Simulation summary

When the reaction SiH2(NEt2)2 → SiH(NEt2)2* + H* (SiH2(NEt2)2 = bis(diethylamino)silane) at a full inhibitor layer of (dimethylamino)trimethylsilane (bound by SiMe3(NMe2) → SiC5H14N* + ½ H2; 1.9 per nm²) on bare Ru(0001) slab (1.57 nm² periodic slab, gas held at 10 Pa) is calculated with transition-state theory on rev-vdW-DF2//r2SCAN+rVV10 (remark: not checked against measurements; from a constrained structure, not a true saddle; the inhibitors move aside, over an unknown barrier; the rate leaves out the wait in a deeper state, so may be far too fast; the top may be a constrained point on the way into the layer; with estimated vibrations), the Arrhenius activation energy referenced to the adsorbed state at 250 °C is 0.74 eV, the log10 of the surface reaction rate constant relative to the adsorbed state, k in s⁻¹, T = 250 °C is 5.0, the common logarithm of the rate coefficient for the reverse process (per second) at 250 °C is -2.9 and the log10 of the reactive sticking coefficient at 250 °C is -10.5.
We ran transition-state theory on rev-vdW-DF2//r2SCAN+rVV10 on the reaction O-H* + Hf(NEtMe)4 → O-Hf(NEtMe)3* + HNEtMe (Hf(NEtMe)4 = tetrakis(ethylmethylamido)hafnium) at a full inhibitor layer of butanethiol (bound by BuSH + OH* → C4H9S* + H2O; 3.3 per nm²), less one molecule per cell, on amorphous HfO$_2$ film surface with an areal OH density of 6.7/nm² (1.19 nm² periodic slab, gas held at 10 Pa) (remark: not checked against measurements; one patch of a glass that a learned potential made; with estimated vibrations) and found that its Arrhenius activation energy referenced to the adsorbed state at 250 °C is 0.20 eV, its log10 of the surface reaction rate constant relative to the adsorbed state, k in s⁻¹, T = 250 °C is 9.1, its common logarithm of the rate coefficient for the reverse process (per second) at 250 °C is 7.1 and its log10 of the reactive sticking coefficient at 250 °C is -2.7.
When the reaction [C2H3O2]* + HfCp2Cl2 → Cl* + [C2H3O2]Hf(C5H5)2Cl (HfCp2Cl2 = dichlorobis(cyclopentadienyl)hafnium) at a full inhibitor layer of acetic acid (bound by AcOH + NH2* → C2H3O2* + NH3; 4.3 per nm²), less one molecule per cell, on amorphous Si$_3$N$_4$ with 4.3×10¹⁴ cm⁻² NH$_2$ and 4.3×10¹⁴ cm⁻² NH (1.16 nm² periodic slab, gas held at 10 Pa) is calculated with transition-state theory on HSE06-D3(BJ)//r2SCAN+rVV10 (remark: not checked against measurements; its edge-sharing tetrahedra may be unusually reactive; one patch of a glass that a learned potential made; the slab has a lower form; with estimated vibrations), the Arrhenius activation energy referenced to the adsorbed state at 250 °C is 2.60 eV, the log10 of the surface reaction rate constant relative to the adsorbed state, k in s⁻¹, T = 250 °C is -13.7, the common logarithm of the rate coefficient for the reverse process (per second) at 250 °C is -7.5, the k$_B$ T² d ln k$_{des}$/dT for the gaseous product at 250 °C is 0.91 eV, the log10 of the rate coefficient for desorption of the gaseous product in s⁻¹ at 250 °C is 11.2 and the log10 of the reactive sticking coefficient at 250 °C is -21.7.
When the reaction SiH2(NEt2)2 → SiH2(NEt2)* + NEt2* (SiH2(NEt2)2 = bis(diethylamino)silane) at a full inhibitor layer of (dimethylamino)trimethylsilane (bound by SiMe3(NMe2) → SiC5H14N* + ½ H2; 2.0 per nm²) on bare W(110) slab (1.48 nm² periodic slab, gas held at 10 Pa) is calculated with transition-state theory on optB88-vdW//r2SCAN+rVV10 (remark: not checked against measurements; from a constrained structure, not a true saddle; other bonds change too; the inhibitors move aside, over an unknown barrier; the top may be a constrained point on the way into the layer; with estimated vibrations), the Arrhenius activation energy referenced to the adsorbed state at 250 °C is 0.85 eV, the log10 of the surface reaction rate constant relative to the adsorbed state, k in s⁻¹, T = 250 °C is 3.5, the common logarithm of the rate coefficient for the reverse process (per second) at 250 °C is -0.1 and the log10 of the reactive sticking coefficient at 250 °C is -8.7.
When the reaction O-H* + SiH2I2 → O-SiH2I* + HI on amorphous SiO$_2$ film surface with an areal OH density of 4.1/nm² (1.45 nm² periodic slab, gas held at 10 Pa) is calculated with transition-state theory on rev-vdW-DF2//r2SCAN+rVV10 (remark: this method missed its lab check on sticking probabilities; one patch of a glass that a learned potential made; the slab has a lower form), the Arrhenius activation energy referenced to the adsorbed state at 250 °C is 0.88 eV, the log10 of the surface reaction rate constant relative to the adsorbed state, k in s⁻¹, T = 250 °C is 3.1, the common logarithm of the rate coefficient for the reverse process (per second) at 250 °C is 3.0 and the log10 of the reactive sticking coefficient at 250 °C is -8.2.
When the reaction HfCl4 → HfCl3* + Cl* at a full inhibitor layer of hexanethiol (bound by HexSH → C6H13S* + ½ H2; 6.1 per nm²) on bare Cu(111) slab (1.48 nm² periodic slab, gas held at 10 Pa) is calculated with transition-state theory on r2SCAN+rVV10 (remark: not checked against measurements; an inhibitor lifts off the surface, over an unknown barrier; from a constrained structure, not a true saddle; includes a rearrangement of the surface; the inhibitors move aside, over an unknown barrier; the top may be a constrained point on the way into the layer; with estimated vibrations), the Arrhenius activation energy referenced to the adsorbed state at 250 °C is 1.87 eV, the log10(ν / s⁻¹) of the reaction out of the adsorbed state at 250 °C is 12.7, the log10 of the surface reaction rate constant relative to the adsorbed state, k in s⁻¹, T = 250 °C is -5.2 and the log10(forward TOF / s⁻¹) at 250 °C, without the back reaction is -15.8.
When the reaction Si-H* + MoOF4 → Si-F* + MoHOF3 on H-passivated Si(100)-2×1 with each dimer atom bonded to one H (1.18 nm² periodic slab, gas held at 10 Pa) is calculated with transition-state theory on optB88-vdW//r2SCAN+rVV10 (remark: r2SCAN+rVV10 missed its lab check on sticking probabilities; an electron probably moves on adsorption), the Arrhenius activation energy referenced to the adsorbed state at 250 °C is 0.81 eV and the log10 of the surface reaction rate constant relative to the adsorbed state, k in s⁻¹, T = 250 °C is 4.8.
We ran transition-state theory on ωB97M-V//r2SCAN+rVV10 on the reaction C2F3O2* + H2 → CF3COOH + H* at a full inhibitor layer of CF3COOH (bound by CF3COOH + OH* → C2O2F3* + H2O; 3.6 per nm²) on amorphous Al$_2$O$_3$ film surface with an areal OH density of 7.2/nm² (1.11 nm² periodic slab, gas held at 10 Pa) (remark: r2SCAN+rVV10 missed its lab check on layers' densities and losses; one patch of a glass that a learned potential made; the slab has a lower form) and found that its Arrhenius activation energy referenced to the adsorbed state at 250 °C is 2.04 eV, its log10 of the surface reaction rate constant relative to the adsorbed state, k in s⁻¹, T = 250 °C is -8.3, its common logarithm of the rate coefficient for the reverse process (per second) at 250 °C is 6.3, its k$_B$ T² d ln k$_{des}$/dT for the gaseous product at 250 °C is 0.78 eV, its log10 of the rate coefficient for desorption of the gaseous product in s⁻¹ at 250 °C is 9.6 and its log10 of the reactive sticking coefficient at 250 °C is -21.3.
When the reaction O-H* + Hf(NMe2)4 → O-Hf(NMe2)3* + HNMe2 (Hf(NMe2)4 = tetrakis(dimethylamido)hafnium) on hydroxylated monoclinic ZrO$_2$($\bar{1}$11) with 4.5 bridging OH nm⁻² (1.33 nm² periodic slab, gas held at 10 Pa) is calculated with transition-state theory on r2SCAN+rVV10 (remark: this method missed its lab check on sticking probabilities; includes a rearrangement of the surface), the Arrhenius activation energy referenced to the adsorbed state at 250 °C is 0.45 eV, the log10(ν / s⁻¹) of the reaction out of the adsorbed state at 250 °C is 13.2 and the log10 of the surface reaction rate constant relative to the adsorbed state, k in s⁻¹, T = 250 °C is 8.9.
We ran transition-state theory on HSE06-D3(BJ)//r2SCAN+rVV10 on the reaction Mo(CO)6 → Mo(CO)5* + CO on Cu$_2$O(100) with 5.6×10¹⁴ cm⁻² bridging OH (copper native oxide model) (1.43 nm² periodic slab, gas held at 10 Pa) (remark: r2SCAN+rVV10 missed its lab check on sticking probabilities) and found that its Arrhenius activation energy referenced to the adsorbed state at 250 °C is 1.20 eV, its log10 of the surface reaction rate constant relative to the adsorbed state, k in s⁻¹, T = 250 °C is 0.5, its common logarithm of the rate coefficient for the reverse process (per second) at 250 °C is 8.6 and its log10 of the reactive sticking coefficient at 250 °C is -10.9.
We ran transition-state theory on rev-vdW-DF2//r2SCAN+rVV10 on the reaction pyrrole → C4H4N* + H* (by C-H scission, on the surface's metal atoms) on bare TiN(100) (1.16 nm² cell, gas at 10 Pa) (remark: this method missed its lab check on sticking probabilities; with estimated vibrations) and found that its Arrhenius activation energy referenced to the adsorbed state at 250 °C is 1.56 eV, its log10 of the surface reaction rate constant relative to the adsorbed state, k in s⁻¹, T = 250 °C is -2.3, its common logarithm of the rate coefficient for the reverse process (per second) at 250 °C is 6.0 and its log10 of the reactive sticking coefficient at 250 °C is -13.0.
When the reaction MoO2(acac)2 → C10H13MoO6* + H* (by C-H scission; MoO2(acac)2 = bis(acetylacetonato)dioxomolybdenum) at a full inhibitor layer of bis(dimethylamino)dimethylsilane (bound by SiMe2(NMe2)2 → SiC6H17N2* + ½ H2; 2.0 per nm²) on bare Mo(110) (1.54 nm² cell, gas at 10 Pa) is calculated with transition-state theory on rev-vdW-DF2//r2SCAN+rVV10 (remark: not checked against measurements; the adsorbed precursor is ionized, so this holds only at about one per cell; the inhibitors move aside, over an unknown barrier; with estimated vibrations), the Arrhenius activation energy referenced to the adsorbed state at 250 °C is 0.79 eV and the log10 of the surface reaction rate constant relative to the adsorbed state, k in s⁻¹, T = 250 °C is 1.8.